First-principles data

- (101) face of alpha-cristobalite SiO2 carrying 4.9 hydroxyls per square nanometre as single silanols, surface O atom (bonded to H and Si, and to Al of the adsorbate; donating an H bond to O; 0.1 Å below the adsorbate-free surface's top heavy atom) beside the adsorbed product of the step O-AlMe2* + N2H4 → O-AlMe(NHNH2)* + CH4 (earlier: AlMe3 monomer binds at O-H and loses Me as CH4), θ = 0.61 nm⁻²: r2SCAN ΔSCF on r2SCAN+rVV10 geometries (remark: its lab check passed, but had no case like this; the product may have lower forms) O 1s BE (vs. E_vac of the adsorbate-free surface, one-point calibration to experiment) 539.42 eV, EB(O 1s) − EB(substrate O 1s) 1.45 eV, O 1s core-level shift excluding final-state screening, relative to the same line of the substrate 1.32 eV, screening component of the substrate-referenced oxygen 1s binding-energy shift 0.13 eV